DFT results

When the (11-20) surface of BaRhZn2 intermetallic in R3m, rhombohedral (8.7 Å thick film) is calculated with DFT (PBEsol), the average nearest-neighbor distance is 2.610 Å, the film thickness measured between the outermost atomic centers is 7.239 Å and the shortest interatomic distance is 2.463 Å.
When the (100) surface of BaMn2Bi2 intermetallic in I4/mmm, tetragonal (4.5 Å thick film) is calculated with DFT (PBEsol) (remark: not the ground state), the average nearest-neighbor distance is 2.832 Å, the film thickness measured between the outermost atomic centers is 3.449 Å and the shortest interatomic distance is 2.679 Å.
We ran hybrid DFT (HSE06) on the (100) surface of TlSe-type InKS2 in I4/mcm, tetragonal (15.4 Å thick film) and found that its average nearest-neighbor distance is 2.691 Å, its film thickness measured between the outermost atomic centers is 14.40 Å and its shortest interatomic distance is 2.476 Å.
We ran DFT (r2SCAN) on the (100) surface of Ti6CN2O3 in C2/m, monoclinic (19.1 Å thick film) and found that its average nearest-neighbor distance is 2.086 Å, its film thickness measured between the outermost atomic centers is 17.36 Å and its shortest interatomic distance is 2.020 Å.
We ran hybrid DFT (HSE06) on the (110) surface of indium aluminum phosphide (InAlP2) in I-42d, tetragonal (8.0 Å thick film) and found that its average nearest-neighbor distance is 2.384 Å, its film thickness measured between the outermost atomic centers is 6.609 Å and its shortest interatomic distance is 2.314 Å.
When the (100) surface of CaPdAuGa2 intermetallic in P4/nmm, tetragonal (6.3 Å thick film) is calculated with DFT (r2SCAN), the average nearest-neighbor distance is 2.627 Å, the film thickness measured between the outermost atomic centers is 4.673 Å and the shortest interatomic distance is 2.421 Å.
We ran DFT (r2SCAN) on the (100) surface of RhPt3 intermetallic in I4/mmm, tetragonal (5.8 Å thick film) and found that its average nearest-neighbor distance is 2.705 Å, its film thickness measured between the outermost atomic centers is 3.804 Å and its shortest interatomic distance is 2.695 Å.
We ran r2SCAN+D3(BJ) on a two-dimensional structure of 4H-PbI2 in P63mc, hexagonal (number of layers: 1) and found that its average nearest-neighbor distance is 3.246 Å, its height difference Δz between the highest and lowest atoms is 3.765 Å and its lattice parameter a is 4.581 Å.